Computed values

- aqueous oxidation of the Si-H bond of Si(NH2)3-H (a cluster model of hydrogen-rich nitride or polysilazane) by peracetic acid, 1 M etchant, +3 explicit H2O, multi-step oxidation: ωB97M-V/SMD//B3LYP-D4 (remark: this method missed its lab check; probably overstates the barrier, as another protonated group would leave first) Gibbs energy barrier at 25 °C (largest rise from the reactants or any minimum reached first) 54.0 kJ/mol, log10 of the Eyring rate per bond in s⁻¹ (25 °C, 1 mol/L of etchant) 3.3, log10 of the second-order Eyring rate constant per bond in L mol⁻¹ s⁻¹ (25 °C, dilute limit) 7.0
- Sn(tBu)(NMe2)3 adsorbed on hydroxylated α-Al2O3(0001), with 15.3 bridging OH per nm², molecular adsorbate, areal density 0.73 nm⁻²: r²SCAN+rVV10 deformation energy of the surface 0.06 eV, deformation energy of the adsorbate 0.18 eV, interaction energy of the deformed adsorbate and surface -1.32 eV, nonlocal dispersion term of the adsorption energy -0.71 eV
- gas-phase dissociation Ru(CO)(CNMe) → Ru(CO) + CNMe, CNMe: methyl isocyanide: B2GP-PLYP-D3(BJ)//ωB97X-D3(BJ) (remark: not checked against measurements; a ground state's spin is unsure) bond dissociation energy at 0 K 2.17 eV
- wurtzite AlN with Sc on 45.8% of the cation sites, stress-free, one quasi-random Al26Sc22N48 cell: GGA-PBEsol lattice constant a 3.364 Å, lattice constant c 4.809 Å
- In-Ga-Zn oxide (amorphous, 10:1:1 metal atomic ratio), O atom (neighbours In at 2.11 Å (which has 5 O), In at 2.23 Å (4 O), In at 2.25 Å (5 O), In at 2.34 Å (5 O); 2.09 Å from the defect) at an O vacancy (charge +2; the missing O was bonded to 4 In; nearest metals In at 2.1 Å, In at 2.3 Å, In at 2.7 Å, In at 2.9 Å and In at 3.2 Å): LAK with a full core hole on r²SCAN geometries (remark: such values missed their lab check; a learned potential made the glass) shift of the onset of the O K-edge absorption (relative to the same atom without the defect) 0.16 eV, shift of the centroid of the O K-edge absorption (relative to the same atom without the defect) 0.01 eV
- the gas-phase dissociative ionization e⁻ + SiH3(Me-amd) → SiH2(Me-amd) + H⁺ + 2 e⁻, Me-amd: N,N'-dimethylacetamidinato: r²SCAN-D4//ωB97X-D3(BJ) (remark: not checked against measurements) thermochemical threshold energy at 0 K 17.27 eV
- gaseous Mo(EtCp)(CO)2, name: dicarbonyl(ethylcyclopentadienyl)molybdenum: binary-encounter-Bethe (BEB) theory on Hartree-Fock orbitals with an ωB97M-V threshold (remark: not checked against measurements; its ionization threshold is unsure; Hartree-Fock's electronic state may differ from DFT's) electron-impact ionization rate coefficient (Maxwellian electrons, kT = 2 eV) 1.3e-15 m³/s, electron-impact ionization rate coefficient (Maxwellian electrons, kT = 3 eV) 7.3e-15 m³/s, electron-impact ionization rate coefficient (Maxwellian electrons, kT = 5 eV) 3.9e-14 m³/s, electron-impact ionization rate coefficient (Maxwellian electrons, kT = 10 eV) 1.8e-13 m³/s
- a-InGaZnO$_{4}$ (low density, 5.24 g/cc), Ga atom (bonded to 4 O; 3.96 Å from the defect) at interstitial H (charge -1; as H on metal; nearest metals In at 1.8 Å, In at 1.9 Å, Zn at 2.6 Å, Ga at 2.8 Å and In at 3.4 Å): r²SCAN (remark: not checked against measurements; a learned potential made the glass; usually not the lowest form at this charge; includes a lasting rearrangement of the glass; without the cell's charged background, about 0.2 eV higher per unit of positive charge; with the core hole its sign may differ) initial-state Ga 1s binding-energy shift (relative to its element's mean in the defect-free film) -0.42 eV, initial-state Ga 1s binding-energy shift (relative to the same atom without the defect) -0.08 eV
- amorphous In-Ga oxide (In:Ga = 2:1), O atom (bonded to 2 In and 1 Ga; 3.59 Å from the defect) at interstitial H (charge -1; as H on metal; nearest metals In at 1.9 Å, Ga at 2.4 Å, In at 2.6 Å, Ga at 2.9 Å and In at 3.0 Å): LAK on r²SCAN geometries (remark: such values missed their lab check; a learned potential made the glass; usually not the lowest form at this charge) quadrupole coupling C_Q of ¹⁷O 5.46 MHz
- splitting of the B(OH)F-OSi(OH)$_{3}$ cluster (borosilicate glass model) at its B-O linkage by F⁻ in aqueous medium, extra explicit waters: 3, etchant: 1 M, mechanism: associative: ωB97M-V/SMD//B3LYP-D4 (remark: this method missed its lab check; rough, as its top isn't a saddle) Gibbs energy barrier at 25 °C (largest rise from the reactants or any minimum reached first) 97.8 kJ/mol, log10 of the Eyring rate per bond in s⁻¹ (25 °C, 1 mol/L of etchant) -4.3, log10 of the second-order Eyring rate constant per bond in L mol⁻¹ s⁻¹ (25 °C, dilute limit) 1.7
- [Pd(C$_{3}$H$_{4}$N$_{2}$)(OH)(H$_{2}$O)$_{2}$]+ (solvent: water), square planar, singlet, ligand bound by 1 ring N, protonated at ring N; ligand, in any protonation state: imidazole: B3LYP-D4/C-PCM with no outer waters bond length from Pd to the ligand's ring N 1.988 Å, bond length from Pd to hydroxide 1.961 Å, shortest bond length from Pd to water 2.104 Å, longest bond length from Pd to water 2.113 Å
- TiSi (titanium monosilicide) (space group Pnma, #62), complex of one Ti atom on an Si site and one Si vacancy: r²SCAN (remark: this method missed its lab check on diffusion in compounds; a lower path may exist; uses lower magnetic states in which it wasn't relaxed) migration barrier (along a) 3.14 eV, activation energy of diffusion, formation plus migration (along a, stoichiometric crystal at 300 °C) 7.96 eV, migration barrier (along c) 3.14 eV, activation energy of diffusion, formation plus migration (along c, stoichiometric crystal at 300 °C) 7.96 eV
- In-Ga-Zn oxide (amorphous, 4:2:3 metal atomic ratio), O atom (bonded to 2 In, 1 Ga and 1 Zn; 3.44 Å from the defect) at an O vacancy (charge +2; the missing O was bonded to 2 In and 1 Zn; nearest metals Zn at 2.0 Å, In at 2.4 Å, In at 2.6 Å, In at 3.1 Å and Zn at 3.1 Å): r²SCAN (remark: not checked against measurements; a learned potential made the glass; without the cell's charged background, about 0.2 eV higher per unit of positive charge; with the core hole its sign may differ) initial-state O 1s binding-energy shift (relative to its element's mean in the defect-free film) 0.43 eV, initial-state O 1s binding-energy shift (relative to the same atom without the defect) -0.01 eV
- reaction 1/2 [RhCl(CO)2]2(g) + 4/3 SiH3CH3(g) → RhSi(s) + 1/3 SiHCl3(g) + 2 CO(g) + 11/6 H2(g) + 4/3 CH3(g): optB88-vdW//rev-vdW-DF2 (remark: this method missed its lab check, putting depositions too far uphill) electronic reaction energy 2.06 eV, reaction free energy with each gas at 1 bar (200 °C) -0.51 eV, reaction free energy with each gas at 1 bar (300 °C) -0.98 eV, reaction free energy with each gas at 1 bar (400 °C) -1.45 eV
- silicon monovacancy near the interface of Si$_{4}$O$_{5}$N$_{2}$ with the (001) face of silicon, 0.6 Å deep in the Si from interface 2, site with 2 O and 2 Si bonds: HSE06 (remark: one site in one model) net spin moment (charge state +2) 0.00 μB, shortest distance across the vacancy, O-Si (charge state +2) 1.57 Å
- wurtzite AlN (space group P63mc), Cd on Al's site, charge -1: r²SCAN (remark: such values missed their lab check) initial-state N 1s binding-energy shift from the perfect crystal (mean over 3 atoms 2.2 Å from the defect's centre, the lower in value of 2 sorts there) -1.01 eV, initial-state N 1s binding-energy shift from the perfect crystal (one atom 2.2 Å from the defect's centre, the higher in value of 2 sorts there) -0.79 eV, initial-state N 1s binding-energy shift from the perfect crystal (one atom 3.1 Å from the defect's centre) -0.35 eV
- a 2-atom Rh cluster on TiN(111), with a full layer of NH in the places of the next N, lowest flat-lying form: r²SCAN+rVV10 (remark: an idealized termination; the flat form isn't level) shortest Rh-Rh distance within the cluster 2.47 Å, shortest distance to a surface N atom 1.97 Å, net Bader charge on the cluster 0.21 e, net Hirshfeld spin moment on the cluster 0.0 μB, adhesion energy against the free cluster frozen in this shape (positive if bound) 2.62 eV
- layered hexagonal GaN doped with 25 cat% Sc, held flat, +1% biaxial strain relative to the wurtzite phase's (0001) plane, one Ga$_{36}$Sc$_{12}$N$_{48}$ SQS cell: r²SCAN+rVV10 (remark: not checked against measurements) lattice constant a 3.300 Å, lattice constant c 4.802 Å
- diamond (carbon), interstitial Na (Na$_{\mathrm{i}}$) diffusion, path: the lowest for long-range travel, charge +1: r²SCAN (remark: this method missed its lab check) migration barrier at a hydrostatic volume change of -1.5% 2.073 eV, migration barrier at a hydrostatic volume change of +1.5% 1.986 eV, migration barrier at -2% biaxial strain in the (001) plane in the most favourable orientation 2.125 eV, migration barrier at +2% biaxial strain in the (001) plane in the most favourable orientation 1.921 eV, migration barrier at -1% strain under uniaxial stress along [110] in the most favourable orientation 1.894 eV, migration barrier at +1% strain under uniaxial stress along [110] in the most favourable orientation 1.848 eV
- In-Ga-Zn oxide (amorphous, 1:1:2 metal atomic ratio), In atom (bonded to 5 O at 2.06 to 2.22 Å), defect-free, melt-quenched sample 4: HSE06 on r²SCAN geometries (remark: such values missed their lab check, which had only other elements; a learned potential made the glass) quadrupole coupling C_Q of ¹¹⁵In -282 MHz
- Si (elemental silicon), Bi-Al pair (Bi$_{\mathrm{Si}}$–Al$_{\mathrm{Si}}$), charge 0, atom: Bi with 3 Si at 2.61 Å and 1 Al at 2.66 Å, part of the defect: r²SCAN ΔSCF (remark: such values missed their lab check, which had only other elements; one k-point can split like atoms by about 0.3 eV; the frozen core may make Bi's shifts too large) core-level Bi 4f binding-energy shift (relative to Bi on Si's site at charge +1) -0.61 eV, initial-state part of the Bi 4f shift (relative to Bi on Si's site at charge +1) -0.62 eV, final-state (screening) part of the Bi 4f shift (relative to Bi on Si's site at charge +1) 0.01 eV
- aqueous [Zn(NCS)(H2O)5]⁺, octahedral, singlet, ligand bound by 1 N; ligand, in any protonation state: thiocyanate: ωB97M-V/SMD//B3LYP-D4 with no outer waters intrinsic atomic orbital charge on Zn 1.56 e, intrinsic atomic orbital charge on the NCS ligand -0.88 e, mean intrinsic atomic orbital charge per water ligand 0.06 e, intrinsic atomic orbital charge on the most positive H 0.433 e
- an isolated pair of neutral Ne and Rb atoms, lowest electronic state found, classical scattering by the repulsive part of the potential, by centre-of-mass energy: scalar-relativistic ωB97M-V (remark: not checked against measurements) momentum-transfer cross section (at 100 eV) 3.13 Å², momentum-transfer cross section (at 300 eV) 1.78 Å², momentum-transfer cross section (at 1000 eV) 0.871 Å², momentum-transfer cross section (at 3000 eV) 0.390 Å²
- ferroelectric orthorhombic hafnium(IV) oxide, vacancy on the Hf sublattice, spin magnetic moments of 0 and 1 μB in charge states 0 and -1, respectively: DD-r²SCAN (remark: the same atoms are lower as another defect) mass-weighted displacement ΔQ between the charge states (0/-1) 6.36 amu^½ Å, largest displacement of an atom between the charge states (0/-1) 1.05 Å
- Cl-Ge(100) surface (2×1, 1 Cl on each dimer atom), etch step (*Ge)2(*GeCl)GeCl + H2O(g) + H2O(g) → (*Ge)2(*GeCl)Ge(OH) + HCl(g) + H2O(g) (H2O replacing Cl, with a second H2O as the proton's relay), simulation box with 1.28 nm² in-plane area: HSE06-D3(BJ)//r²SCAN+rVV10 (remark: r2SCAN+rVV10 missed its lab check on barriers; a higher saddle may lie on the way; a lower path may exist; the saddle may be that of another motion) activation barrier (from the adsorbed state) 0.95 eV, transition-state energy (relative to the separated reactants) 0.03 eV, reverse barrier (from an intermediate) 0.18 eV, overall barrier (largest rise from any state to a later one, desorption included) 1.56 eV
- gaseous InMe2(iBu), name: isobutyldimethylindium: binary-encounter-Bethe (BEB) theory on Hartree-Fock orbitals with an ωB97M-V threshold (remark: not checked against measurements) total electron-impact ionization cross section at 10 eV 0.319 Å², total electron-impact ionization cross section at 12 eV 0.993 Å², total electron-impact ionization cross section at 15 eV 2.78 Å², total electron-impact ionization cross section at 20 eV 7.48 Å², total electron-impact ionization cross section at 30 eV 14.1 Å², total electron-impact ionization cross section at 50 eV 19.8 Å²
- wurtzite GaN containing 41.7 at.% scandium relative to total cations, (0001) film, biaxial strain ε = -2%, one Ga$_{28}$Sc$_{20}$N$_{48}$ quasirandom cell, lowest-lying unconstrained +P to −P path found, 48 f.u.: r²SCAN (remark: not checked against measurements) switching barrier 71.7 meV per formula unit
- Al$_{2}$O$_{3}$ on the cation-terminated In$_{0.5}$Ga$_{0.5}$As(001) surface, O vacancy (charge 0; 5.8 Å into the amorphous Al2O3 from the interface; nearest its centre are Al at 1.4 Å, Al at 1.7 Å and O at 2.6 Å) in a stack: PBEsol on HSE06 geometries (remark: atoms' shifts narrowly missed their lab check; one small model of the interface; the alloy is an ordered stand-in) initial-state O 1s binding-energy shift caused by the defect (one atom 3.2 Å from the defect's centre) -0.07 eV, initial-state O 1s binding-energy shift caused by the defect (one atom 3.3 Å from the defect's centre) 0.46 eV, initial-state Al 2p binding-energy shift caused by the defect (one atom 3.7 Å from the defect's centre) 0.15 eV, initial-state Al 2p binding-energy shift caused by the defect (one atom 3.8 Å from the defect's centre) 0.15 eV, initial-state Al 2p binding-energy shift caused by the defect (one atom 4.0 Å from the defect's centre) -0.02 eV
- an isolated pair of neutral Sn and Tl atoms, lowest electronic state found, relative to the separate atoms: scalar-relativistic PBE0 (remark: not checked against measurements) interaction energy (0.4 Å apart) 8770.3 eV, interaction energy (0.45 Å apart) 6139.6 eV, interaction energy (0.5 Å apart) 4452.7 eV, interaction energy (0.6 Å apart) 2508.8 eV, interaction energy (0.7 Å apart) 1455.9 eV, interaction energy (0.8 Å apart) 871.8 eV
- Al$_{3}$Sc(111) slab with one Sb atom substituted at the Al site 2.5 Å below its Al/Sc-terminated surface: BEEF-vdW on rescaled rev-vdW-DF2 geometries (remark: the same calculation in rev-vdW-DF2 missed its lab check on pure metals) substitution energy (Sb taken from gaseous SbH3 minus 3/2 H2, Al returned to solid Al) -1.00 eV, segregation energy (from the like site 4.9 Å deep, negative if this site is favored) -0.27 eV
- single gas-phase pair of neutral F and Ba atoms, energies in the center-of-mass system, collision at zero impact parameter, lowest state found: scalar-relativistic ωB97M-V (remark: not checked against measurements) distance of closest approach (at 1000 eV) 0.4931 Å, distance of closest approach (at 3000 eV) 0.3264 Å
- gaseous AlF2I, name: difluoroiodoaluminium: ωB97X-D3(BJ) zero-point energy 0.168 eV